Nb2Ta2Zr (C2/m) by DFT (r2SCAN) → mean Zr-site bond distance (CN = 14) 3.125 Å
MoVSSe3 (P3m1), fixed TaMoSSe3 cell by r2SCAN+D3(BJ) → mean nearest-neighbour (NN) spacing 2.483 Å, mean V-site bond distance (CN = 6) 2.493 Å
Cd3Be2Se5 (R3m) by TASK → computed Eg^dir 2.279 eV
MoNbTi2N4 (P-6m2) by PET-OMAD-S (machine-learned potential) → volume 10 Å³ per atom
Cd5STe4 (Imm2) by PET-OMAD-S (machine-learned potential) → lattice thermal conductivity (κxx + κyy + κzz)/3 at 300 K 3.215 W/mK, mean phonon thermal conductivity κph at 300 K, excluding phonon-isotope scattering 3.249 W/mK
LaCu4Zn2 (I4/mmm) by PET-OMat-S (machine-learned potential) → formation energy -0.2 eV/atom
PdLiCsF6 (P312) by DFT (PBEsol) → min. optical phonon freq. at Γ (imag. as negative) 48.15 cm-1, mean high-frequency relative permittivity 2.389, isotropically averaged refractive index n(λ → ∞) 1.546, birefringence n∥ − n⊥ relative to the optic axis -0.018
Zn3PdNi2Sc6 (Cmmm) by optB88-vdW → computed bandgap energy 0.0 eV
MgCd4S4Te (I-4m2) by PET-MAD-S 1.6 (machine-learned potential) → elastic constant C44 24.49 GPa, Poisson's ratio (Voigt–Reuss–Hill average) 0.361, polycrystalline P-wave velocity 4.087 km/s, polycrystalline transverse sound velocity 1.905 km/s, θD^el 214.1 K
In2Al2As3Bi (Amm2) by DFT (r2SCAN) → calculated density 5.373 g cm⁻³, mean nearest-neighbour (NN) spacing 2.562 Å, a-axis length 4.253 Å, b 8.597 Å, c-axis length 12.13 Å, mean Bi-site bond distance (CN = 4) 2.745 Å
SnBe2GeP4 (I-4) by PET-OMAD-S (machine-learned potential) (remark: without LO-TO splitting) → top zone-centre optical mode 608 cm-1
ZrWS2Te2 (P3m1), on the lattice of TiWS2Te2 by rVV10 → DOS within ~0.2 eV of EF 0.563 states/eV per atom
SrLu2O4 (Cmcm) by DFT (PBEsol) → min. optical phonon freq. at Γ (imag. as negative) 44.01 cm-1, lattice thermal conductivity (κxx + κyy + κzz)/3 at 300 K 8.149 W/mK, mean phonon thermal conductivity κph at 300 K, excluding phonon-isotope scattering 8.165 W/mK
RhAgSe2 (R3m) by DFT (PBEsol) → elastic constant C44 20.54 GPa, Poisson's ratio (Voigt–Reuss–Hill average) 0.374, polycrystalline P-wave velocity 4.103 km/s, polycrystalline transverse sound velocity 1.839 km/s, θD^el 226.8 K
SnPtCa (P4/nmm) by DFT-LDA → formation energy -0.8 eV/atom
FeTi4 (I4/m), (001)-plane biaxial strain: +1.6% by DFT (r2SCAN) (remark: without LO-TO splitting) → top zone-centre optical mode 274 cm-1